Computed values

Calculations on bis(cyclopentadienyl)dihydridomolybdenum adsorbed on a full inhibitor layer of aniline (bound by aniline → C6H6N* + ½ H2; 4.5 per nm²) on bare TiN(100) (1.78 nm² cell) with transition-state theory on r2SCAN+rVV10 (remark: not checked against measurements; its electronic state is in doubt; with estimated vibrations) yield an Arrhenius activation energy of molecular desorption at 250 °C of 0.43 eV, a log10(ν_des / s⁻¹) for desorption of the intact molecule at 250 °C of 17.0, a log10(k_des/s⁻¹) for molecular desorption at 150 °C of 11.9 and a log10(k_des/s⁻¹) for molecular desorption at 250 °C of 12.9.
With r2SCAN+rVV10, we obtain for the reaction Mo(NtBu)2(NMe2)* + H2 → MoH(NtBu)2* + HNMe2 on OH-terminated a-SiO2 (4.1 groups/nm²) following O–H* + Mo[NC(CH3)3]2[N(CH3)2]2(g) → O–Mo[NC(CH3)3]2[N(CH3)2]* + HN(CH3)2(g) (1.45 nm² supercell) (remark: one patch of a glass that a learned potential made; the slab has a lower form) a bond distance of the new Mo-H bond in the final state of 1.71 angstrom.
With r2SCAN on r2SCAN+rVV10 geometries, we obtain for a free-standing ZrO2 slab (parent phase: monoclinic P21/c, orientation: (111), cation layers: 5) (added O coverage of 1 per 49 Å² on each face, bound as peroxide) (remark: not checked against measurements) a surface energy σ (mean of both faces, relative to the crystal and free O2 at 0 K) of 1.44 J/m2, an energy above the monoclinic bulk (space group P21/c), with O2 referenced to the free molecule at 0 K of 443.5 meV per cation, a surface peroxide formation energy E_f per extra O atom (bare slab reference, O2 reservoir, negative if favorable) of 0.301 eV and an absolute value of the vacuum-level discontinuity across the film of 0.00 eV.
With harmonic transition-state theory on RPBE//rev-vdW-DF2, we obtain for the reaction CH2CHCH2O* + O* → CH2CHCHO* + OH* on the Ru(0001) surface a log10 of the forward rate constant in site⁻¹ s⁻¹ at 200 °C and unit coverages of -2.6, a log10 of the forward rate constant in site⁻¹ s⁻¹ at 300 °C and unit coverages of 0.2, a log10 of the forward rate constant in site⁻¹ s⁻¹ at 400 °C and unit coverages of 2.2 and a log10 of the reverse rate coefficient in s⁻¹ per surface site at 300 °C, for unit coverages of the reacting species of 1.3.